Calculated properties

When a surface Si atom (bonded to 3 O, and to C of the adsorbate; 1.7 Å below the adsorbate-free surface's top heavy atom) beside reacted GaMe (split into GaHO (with OH from the slab, with no bond to the surface) and CH3 (on Si)) on α-cristobalite SiO₂(101) with 4.9 Q³ silanols/nm² (coverage 0.61 per nm²) is calculated with r²SCAN+rVV10 (remark: other products may be lower), the shortest Si–O bond length is 1.62 Å, the maximum bond distance r_max(Si–O) is 1.63 Å and the substrate–adsorbate bond distance d(Si–C) is 1.84 Å.